Computed values

[derived from HSE06, and from the study of doping limits (r2SCAN, against HSE06's band edges)] Mg4ZnO5 (I4/m): width of the Fermi-level window between the doping limits = 3.71 eV
[r2SCAN+rVV10] Sc2SiTe (I41/amd): average volume per atom = 23 Å³ per atom
[the study of a defect in HSE06 (with r2SCAN's lattice and size correction)] BMg3N3 (P4/mmm), C_i: donor level below the CBM (HSE06) = 0.26 eV, HSE06 ionization energy of the deepest defect level, measured from the nearer band edge = 0.26 eV
[r2SCANh] thiospinel CoRh2S4 (Fd-3m): average volume per atom = 17 Å³ per atom
[DFT (r2SCAN)] MgS3Zn2 (Cmc21), (010) facet: E_ads of H2O (r2SCAN) = -1.29 eV
[HSEsol] Al31Bi16MoSb16 (P1): average volume per atom = 30 Å³ per atom
[r2SCAN+U] NbO5W (C2/c): maximum atomic magnetic moment μ_max = 0.42 μ_B, μ_0M_s = 0.00 T, min(E_non-FM) − EFM = -1 meV per magnetic atom
[DFT (r2SCAN)] Cu2Ge2Tm (I4/mmm): formation energy = -0.5 eV per atom
[r2SCAN+rVV10, against HSE06's band edges] GaAlSb2 (P-4m2), interstitial Cl: donor depth below Ec = 0.71 eV, energy of the defect's acceptor level (E_VBM = 0) = 0.39 eV, ionisation energy of the defect's deepest level with respect to the closer band edge = 0.39 eV
[hybrid DFT (HSE06)] TlScS2 (R-3m): calculated minimum direct energy gap = 2.61 eV
[DFT (r2SCAN)] Ag5Cl5Hg4P8 (C2/m), (110) facet (remark: perhaps lowered by a distortion): surface energy = 0.5 J m-2
[the study of adsorption in the RPA (on RPBE's orbitals and structures)] C3Mo2Sc2 (C2/m), (31-1) facet: RPA energy of atop CO relative to its most stable non-atop site = 0.00 eV
[r2SCAN+rVV10] La2WO4(TeO3)2 (C2/c): average volume per atom = 14 Å³ per atom
[DFT (r2SCAN)] Rb2Te2Zn (Ibam): mass per unit volume = 4.17 g/cm^3, energy above the lowest-energy combination of other phases = -50 meV/atom, energy of cohesion = 2.56 eV per atom
[DFT (r2SCAN)] LiRbTe (P4/nmm): shear elastic modulus = 11 GPa, E = 28 GPa
[r2SCAN+rVV10] cobaltite (AsCoS): mass per unit volume = 6.47 g/cm^3, energy above the lowest-energy combination of other phases = -79 meV/atom, energy of cohesion = 4.22 eV per atom [expt.: density = 6.33 g/cm³ (cobaltite, natural mineral)]
[DFT (r2SCAN)] α-N2SZr2, (10-12) facet: surface energy = 1.2 J m-2
[DFT (r2SCAN)] K2MgF4 (I4/mmm), (001) surface: surface energy = 0.2 J m-2
[DFT (r2SCAN)] Ni3RhSi4 (P21/m): average volume per atom = 12 Å³ per atom
[the study of a defect (r2SCAN, against HSE06's band edges, with one trapped carrier's self-interaction removed)] MgO2 (Pa-3), Na on Mg's site: defect formation energy E_f (EF at midgap, most favorable chemical potentials) = -0.68 eV
[DFT (LDA)] HfSc3Si8 (Pmm2): mass per unit volume = 4.74 g/cm^3, energy above the lowest-energy combination of other phases = 3 meV/atom, DOS at the Fermi level = 0.31 per eV per atom
[DFT (r2SCAN)] MnFe6Ga6 (Immm), neutral Fe vacancy: change in net spin moment caused by a single vacancy = -2.15 μ_B
[DFT (r2SCAN)] GdThBi2 (R-3m): mass per unit volume = 10.06 g/cm^3, energy above the lowest-energy combination of other phases = 0 meV/atom, energy of cohesion = 4.56 eV per atom, DOS at the Fermi level = 0.51 per eV per atom
[DFT (r2SCAN)] O10TeV2Zn3 (P21/c): shear elastic modulus = 25 GPa, E = 68 GPa
[DFT (r2SCAN)] MoTa2Ti (F-43m): average volume per atom = 17 Å³ per atom
[DFT (r2SCAN)] CdHf4N3 (P63/mmc), (10-10) facet: vacuum work function = 3.4 eV
[DFT (r2SCAN)] Sc5TaN6 (C2/m), interstitial He: interstitial helium binding energy = -3.51 eV, relaxation volume of one He interstitial = 5.1 Å³, change in total magnetic moment of the cell on adding one He atom = 0.00 μ_B
[hybrid DFT (HSE06)] F8O24S7TeTl8 (Cm): calculated Eg = 4.2 eV
[DFT (r2SCAN)] Zr2Ta3Si4 (Pnma): surface energy γ of the lowest-energy face in its most stable termination = 1.98 J m-2, work function ϕ of the energetically favoured termination of the easiest-to-form crystal face = 4.69 eV
[DFT (r2SCAN)] Gd3In (Pm-3m): net magnetic moment μ = 5.8 μB per atom
[the study of adsorption in BEEF-vdW (on RPBE's structures)] TaZn3 (Pm-3m), (111) facet: BEEF-vdW ensemble uncertainty in the O adsorption energy = 0.21 eV
[DFT (r2SCAN)] TmZr5 (P-62m), (21-31) surface: surface energy = 1.7 J m-2